When trigonal indium tin chromium fluoride InSnCrF6 (space group P3, No. 143) is calculated with vdW-DF, the magnetic moment is 0.33 μ_B/atom.
We ran DFT (PBEsol) on Pb replacing Tl (Pb_Tl) in trigonal cesium mercury thallium chloride CsHgTlCl6 (space group P312, No. 149) (1-in-6 replacement) and found that its net spin magnetisation per cell is 1 μB and its largest local magnetic moment (spin contribution) is 0.199 μB.
We ran r2SCAN meta-GGA on orthorhombic calcium lanthanum tantalum nitride Ca2LaTaN4 (space group Pmn21, No. 31) and found that its lattice constant a is 7.707 Å, its b is 6.747 Å and its unit-cell parameter c is 5.415 Å.
We ran EAM (force field) on a (010) slab of monoclinic intermetallic FePd2Ni6 (space group C2/m, No. 12) (film thickness 5.3 Å) and found that its surface energy is 1.71 J/m2.
We ran HSE06 hybrid DFT on a (010) slab of monoclinic ordered In0.4Al0.6As (space group Cm, No. 8) (film thickness 8.3 Å) and found that its surface energy is 0.66 J/m2.
We ran PET-OMat-S (machine-learned potential) on W replacing vanadium (W_V) in orthorhombic intermetallic HfVGa (space group Imma, No. 74) (1-in-12 replacement) and found that its substitution energy is 0.21 eV.
We ran PET-MAD-S 1.6 (machine-learned potential) on tetragonal As3Ba2La4N2 (space group I4/mmm, No. 139) and found that its incompressibility is 63 GPa.
When a (100) slab of orthorhombic ordered In0.4Ga0.6As0.6Sb0.4 (space group Imm2, No. 44) (film thickness 6.3 Å) is calculated with HSE06 hybrid DFT, the calculated minimum vertical band gap is 0.957 eV.
We ran r²SCAN+D3(BJ)-ATM on a (110) slab of tetragonal intermetallic Hf2Pt2GaBi (space group I-42d, No. 122) (film thickness 4.5 Å) and found that its surface energy is 1.78 J/m2.
We ran HISS on the (100) surface of In4PAs3 (space group Pmn21) (4.3 Å film) and found that its calculated minimum vertical band gap is 2.561 eV.
We ran r²SCAN+rVV10 on As replacing Se (As_Se) (site 1 of 2) in monoclinic Cu2HgSSe3Sn (space group Cm, No. 8) (1-in-12 replacement) (remark: doubtful: it includes the strain energy of another functional's geometry) and found that its substitution energy is 0.85 eV.
When tetragonal yttrium indium oxide Y6In3O2 (space group I4/mmm, No. 139) is calculated with MACE-MPA-0 (machine-learned potential), the incompressibility is 57 GPa.
When Ge substituting for Si in Y6Si2SbTe3 (space group P-1) (1 in 6) is calculated with HSE06 hybrid DFT, the DOS within ~0.4 eV of EF is 0.202 states/eV per atom.
We ran HISS on the (100) surface of Cd2SnGeAs4 (space group I-42m) (14.7 Å film) and found that its E_vac − E_VBM is 5.44 eV.
When monoclinic CSSeTa2 (space group P2/m, No. 10) is calculated with vdW-DF-cx (remark: doubtful: it includes the strain energy of another functional's geometry), the formation energy from the elements is -1.04 eV/atom.
We ran r2SCAN meta-GGA on a film, in (001) orientation, of intermetallic Sc3Zr2Co2 (ca. 15 Å thick, in the ordered crystal's own setting, outermost Sc sites occupied by Y) and found that its work function is 2.67 eV.
We ran rVV10 on a sheet of GeTe (space group P3m1) (3 layers) (remark: doubtful) and found that its EA is 4.84 eV. As measured, GeTe (R3m) has an electron affinity of 4.2 eV (2e+20 carriers per cm³, from Al-Al2O3-GeTe junction, tunnelling).
When a (100) slab of orthorhombic mercury zinc oxide Hg2ZnO3 (space group Cmc21, No. 36) (film thickness 5.3 Å) is calculated with HISS, the E_vac − E_VBM is 6.55 eV.
We ran r2SCAN meta-GGA on Pb substituting for Sc in CaScCuS3 (space group Cmcm) (1 in 6) and found that its calculated maximum bandgap in the neighbourhood of the Fermi energy is 1.278 eV and its calculated energy of the lowest unoccupied state relative to the highest occupied state is 0.000 eV.
When the (10-11) surface of Mo2Al (space group P-3m1) (11.0 Å film) is calculated with r2SCAN meta-GGA, the mean distance to the closest neighbouring atom is 2.588 Å, the slab thickness between the outermost nuclei is 9.895 Å and the smallest interatomic separation is 2.411 Å.
When a neutral Al vacancy (V_Al) in monoclinic scandium indium aluminum nitride Sc3InAl2N6 (space group C2/m, No. 12) (36-atom supercell, referenced to the pure elements) is calculated with r2SCAN meta-GGA, the ΔEf is 8.06 eV.
When a (100) slab of tetragonal intermetallic SrNiGa3 (space group I4mm, No. 107) (film thickness 4.3 Å) is calculated with PET-OMat-S (machine-learned potential), the surface energy is 0.79 J/m2.
We ran HSE06 hybrid DFT on the (110) surface of V9Mo2 (space group C2/m) (7.9 Å film) (remark: doubtful: it includes the strain energy of another functional's geometry) and found that its surface energy is 2.90 J/m2.
We ran r2SCAN meta-GGA on WTi3C4 (space group I4/mmm) and found that its calculated VBM–CBM gap is 0.00 eV.